Calculated properties

Within an independent-particle absorption spectrum (r²SCAN+U, shifted to HSE06's gap), AgMnF3 in Cmcm (gap: HSE06, wavelength: 589, thickness: 500) is found to have a calculated absorption onset relative to the band gap of 0.69 eV, a polarization-dependent absorption edge shift of 0.60 eV, an abs. coeff. (589 nm) of 0.00 per μm, a photovoltaic efficiency limit for an absorber thickness of 500 nm of 2.1 %, a n(589 nm) of 1.69 and a 589 nm birefringence of 0.042.

TiP2O6 in R-3, #148 (gap: G0W0, wavelength: 589, thickness: 500) was studied in an independent-particle absorption spectrum (r²SCAN+rVV10, shifted to G0W0's gap), where its calculated absorption onset relative to the band gap equals 0.08 eV, its n(589 nm) equals 1.89 and its 589 nm birefringence equals 0.042.

Cs2CuAuSe6 in C2, #5 (gap: HSE06, wavelength: 589, thickness: 500) was studied in an independent-particle absorption spectrum (r²SCAN+rVV10, shifted to HSE06's gap), where its calculated absorption onset relative to the band gap equals 0.27 eV, its polarization-dependent absorption edge shift equals 0.25 eV, its abs. coeff. (589 nm) equals 12.77 per μm, its photovoltaic efficiency limit for an absorber thickness of 500 nm equals 23.8 %, its n(589 nm) equals 3.33 and its 589 nm birefringence equals 1.278.

Experiment gives BPO4 (I-4) a size of the birefringence of 0.0056 (at 589 nm). Experiment gives BPO4 (quartz type, P3121) a refractive index of 1.642 (at 589 nm, mean index). Within an independent-particle absorption spectrum (r²SCAN, shifted to G0W0's gap), BPO4 in P-43n (gap: G0W0, wavelength: 157, thickness: 500) is found to have a calculated absorption onset relative to the band gap of 1.20 eV, a n(157 nm) of 1.54 and a 157 nm birefringence of 0.000.

ZnS2O7 in P2_1, #4 (gap: HSE06, wavelength: 589, thickness: 500) was studied in an independent-particle absorption spectrum (r²SCAN, shifted to HSE06's gap), where its calculated absorption onset relative to the band gap equals 0.94 eV, its n(589 nm) equals 1.61 and its 589 nm birefringence equals 0.012.

Within an independent-particle absorption spectrum (r²SCAN, shifted to HSE06's gap), Cs2LiBiF6 in Fm-3m (gap: HSE06, wavelength: 589, thickness: 500) is found to have a calculated absorption onset relative to the band gap of 0.57 eV, a polarization-dependent absorption edge shift of 0.00 eV, an abs. coeff. (589 nm) of 0.00 per μm, a photovoltaic efficiency limit for an absorber thickness of 500 nm of 0.0 %, a n(589 nm) of 1.65 and a 589 nm birefringence of 0.000.

K4SeS2 in R-3m, #166 (gap: G0W0, wavelength: 589, thickness: 500) was studied in an independent-particle absorption spectrum (r²SCAN+rVV10, shifted to G0W0's gap), where its calculated absorption onset relative to the band gap equals 0.54 eV, its n(589 nm) equals 2.01 and its 589 nm birefringence equals 0.695.

TiSnSe3 in Pnma (gap: HSE06, wavelength: 589, thickness: 500) was studied in an independent-particle absorption spectrum (r²SCAN+rVV10, shifted to HSE06's gap), where its calculated absorption onset relative to the band gap equals 0.17 eV, its polarization-dependent absorption edge shift equals 0.18 eV, its abs. coeff. (589 nm) equals 45.77 per μm, its photovoltaic efficiency limit for an absorber thickness of 500 nm equals 17.5 %, its n(589 nm) equals 3.72 and its 589 nm birefringence equals 0.488.

FeScF6 in R-3, #148 (gap: HSE06, wavelength: 589, thickness: 500) was studied in an independent-particle absorption spectrum (r²SCAN+U, shifted to HSE06's gap), where its calculated absorption onset relative to the band gap equals 0.05 eV, its polarization-dependent absorption edge shift equals 0.01 eV, its abs. coeff. (589 nm) equals 0.00 per μm, its photovoltaic efficiency limit for an absorber thickness of 500 nm equals 0.0 %, its n(589 nm) equals 1.52 and its 589 nm birefringence equals 0.005.

Within an independent-particle absorption spectrum (r²SCAN+rVV10, shifted to HSE06's gap), AlSiTe3 in R-3, #148 (gap: HSE06, wavelength: 589, thickness: 500) is found to have a calculated absorption onset relative to the band gap of 0.29 eV, a polarization-dependent absorption edge shift of 0.08 eV, an abs. coeff. (589 nm) of 1.10 per μm, a photovoltaic efficiency limit for an absorber thickness of 500 nm of 18.9 %, a n(589 nm) of 3.83 and a 589 nm birefringence of 0.871.

Within an independent-particle absorption spectrum (r²SCAN+rVV10, shifted to HSE06's gap), LiPbF3 in P6_3, #173 (gap: HSE06, wavelength: 589, thickness: 500) is found to have a calculated absorption onset relative to the band gap of 0.00 eV, a polarization-dependent absorption edge shift of 0.33 eV, an abs. coeff. (589 nm) of 0.00 per μm, a photovoltaic efficiency limit for an absorber thickness of 500 nm of 0.0 %, a n(589 nm) of 1.80 and a 589 nm birefringence of 0.021.

Na2PdBr5 in P-1, #2 (gap: HSE06, wavelength: 589, thickness: 500) was studied in an independent-particle absorption spectrum (r²SCAN+rVV10, shifted to HSE06's gap), where its calculated absorption onset relative to the band gap equals 0.15 eV, its polarization-dependent absorption edge shift equals 0.82 eV, its photovoltaic efficiency limit for an absorber thickness of 500 nm equals 25.3 %, its n(589 nm) equals 2.22 and its 589 nm birefringence equals 2.665.